Calculated properties

compound & space group & case & theory & remark & result \\
\hline
WTaS$_4$ & R3m & neutral tantalum monovacancy (V$_{\mathrm{Ta}}$), cell size N$_{atoms}$ = 24 & r2SCAN+D3(BJ) & - & avg. 1NN radial relaxation around the defect (+ outward, − inward) 0.035 Å; largest displacement of a host atom 0.079 Å \\
V$_2$ScK$_3$O$_8$ & P-3m1 & neutral oxygen monovacancy (v$_{\mathrm{O}}$) (2-fold site), cell size N$_{atoms}$ = 42 & TASK & - & cell spin magnetic moment 2 Bohr magnetons; largest atomic spin magnetic moment 1.667 Bohr magnetons \\
Ta8Se3S & I4mm & - & mBEEF & - & DOS within ~0.4 eV of E$_F$ 0.538 states/eV per atom \\
Ca8Rh & Fm-3m & (111) surface, 12.7 Å film & HSE06 & - & WF 2.8 eV \\
Al$_2$CuSc$_3$ & P4/mmm & (101) slab, 12.3-Å-thick slab & HISS & doubtful: it includes the strain energy of another functional's geometry & surface formation energy 1.7 J m⁻² \\
GaFe$_2$CrC & P4/mmm & neutral chromium monovacancy (V$_{\mathrm{Cr}}$), 30-atom supercell, referenced to the pure elements & r2SCAN+rVV10 & - & formation energy 1.3 eV \\
SnAg$_2$RaS$_4$ & I222 & (010) slab, 7.2-Å-thick slab & r²SCAN & - & surface formation energy 0.3 J m⁻² \\
MgCdTe2 & Pmm2 & Bi substituting for Te (site 6 of 6), 8.33% Bi & PBE0 & - & theoretical occupied-unoccupied gap 0.000 eV \\
Ni$_3$PdPtFe$_5$ & Amm2 & (010) slab, 3.6-Å-thick slab & HSE06 & - & net magnetic moment μ 2.0 μB per atom \\
ScLiNaSbS$_4$ & P2/m & - & HSE06 & - & V/N 20 Å^3/atom \\
ZnNi$_2$La$_2$ & Immm & (100) slab, 4.3-Å-thick slab & PBEsol & - & surface formation energy 1.1 J m⁻² \\
Zn$_5$MgGeO$_8$ & Immm & - & HSE06 & - & theoretical electronic band gap 3.4 eV \\